First-principles data

Compound; Symmetry; Case; Functional; Remark; Result
zinc-blende GeSi; F-43m; Pt on Ge's site; r2SCAN with HSE06 band edges; -; ZPL for capture of a valence-band hole (initial charge state -1) 0.70 eV
wurtzite CdSe; -; As incorporated on the Se sublattice; HSE06 hybrid DFT; not checked against measurements; zero-phonon transition energy for electron capture by the q = 0 defect 0.98 eV
diamond cubic Si; Fd-3m; F on Si's site; r2SCAN with HSE06 band edges; -; "zero-phonon transition energy for electron capture by the q = +1 defect 0.66 eV; E_rel (e⁻ capture at q = +1) 0.13 eV; mean phonon energy Eph for capture of an electron by the +1 charge state 46 meV; lower bound on the Huang–Rhys factor S for electron capture in charge state +1 2.7; classical electron capture barrier for charge state +1 0.56 eV; luminescence band width at room temperature for capture of an electron by the defect with charge +1 0.21 eV"
3C-SiC; F-43m; Ru on Si's site; HSE06 hybrid DFT; -; "zero-phonon transition energy for electron capture by the q = +1 defect 1.42 eV; E_rel (e⁻ capture at q = +1) 0.24 eV; mean phonon energy Eph for capture of an electron by the +1 charge state 91 meV; lower bound on the Huang–Rhys factor S for electron capture in charge state +1 2.7; classical electron capture barrier for charge state +1 1.41 eV; luminescence peak if a centre of charge +1 captures an electron radiatively 1.17 eV"